HfZrIn₂ intermetallic (Cmmm, #65)
functional: r2SCAN
ratio of absorption cross-section to particle volume for a small sphere suspended in water at wavelengths of 400 to 700 nm: 14 μm²/μm³
ratio of absorption cross-section to particle volume for a small sphere suspended in water at wavelengths of 700 to 1350 nm: 6.8 μm²/μm³

Mn3Sn2Ge (P6/mmm)
functional: r2SCAN
ratio of absorption cross-section to particle volume for a small sphere suspended in water at wavelengths of 400 to 700 nm: 18 μm²/μm³
ratio of absorption cross-section to particle volume for a small sphere suspended in water at wavelengths of 700 to 1350 nm: 5.5 μm²/μm³